## tetragonal LaYAl2O6 (space group P4/mmm, no. 123), 2:2 superlattice
SevenNet-l3i5 (machine-learned potential) results
heat of formation: -3.25 eV/atom

## tetragonal Na2SrCaSb2 (space group P-4m2, no. 115), 4:4 superlattice
PET-MAD-S 1.6 (machine-learned potential) results
heat of formation: -0.97 eV/atom

## orthorhombic LaTaO4
MACE-MPA-0 (machine-learned potential) results
heat of formation: -3.43 eV/atom

## ScTaN2 (space group R3m)
WC results
remark: doubtful: it includes the strain energy of another functional's geometry
heat of formation: -1.97 eV/atom

## tetragonal Sr2MgZnP2F2 (space group P-4m2, no. 115), 1:1 superlattice
PET-MAD-S 1.6+D3(BJ) (machine-learned potential) results
heat of formation: -2.27 eV/atom

## Cs2BiSbTe4 (space group Pm), 1 + 1 superlattice
PBEsol+D3(BJ) results
remark: doubtful: it includes the strain energy of another functional's geometry
heat of formation: -0.61 eV/atom

## tetragonal HfInN2 (space group P4/mmm, no. 123), 3:3 superlattice
r2SCAN meta-GGA results
heat of formation: -0.86 eV/atom

## A15 V3Sn
TPSS results
remark: doubtful: it includes the strain energy of another functional's geometry
heat of formation: -0.11 eV/atom
experimental value: formation enthalpy = -66.9 kJ/mol (cubic, 298 K)

## rhombohedral NbMoSe4 (space group R3m, no. 160), 1:1 superlattice
HSE06+D3(BJ) results
remark: doubtful: it includes the strain energy of another functional's geometry
heat of formation: -0.83 eV/atom

## Pt2InGaSi2 (space group P-4m2), 1 + 1 superlattice
r2SCAN-L results
remark: doubtful: it includes the strain energy of another functional's geometry
heat of formation: -0.41 eV/atom

## tetragonal Os8AlGa (space group P4/m, no. 83), 1:1 superlattice
optB86b-vdW results
remark: doubtful: it includes the strain energy of another functional's geometry
heat of formation: 0.15 eV/atom

## hexagonal MoWN4 (space group P-6m2, no. 187), 1:1 superlattice
PET-OMAD-S (machine-learned potential) results
heat of formation: -0.48 eV/atom

## Sn3Pb3SeSTe4 (space group P1), 2 + 2 superlattice
BEEF-vdW results
heat of formation: -0.41 eV/atom

## tetragonal CdTiGa2 (space group P4/mmm, no. 123)
r2SCAN meta-GGA results
heat of formation: -0.25 eV/atom

## trigonal AgGaS2 (space group P3m1, no. 156)
r2SCAN meta-GGA results
heat of formation: -0.51 eV/atom
experimental value: AgGaS2 (I-42d): formation enthalpy = -302.8 kJ/mol, or -0.7846 eV/atom (298 K, EMF)

## hexagonal Hf6FeSe2 (space group P-62m, no. 189)
rVV10 results
heat of formation: -0.50 eV/atom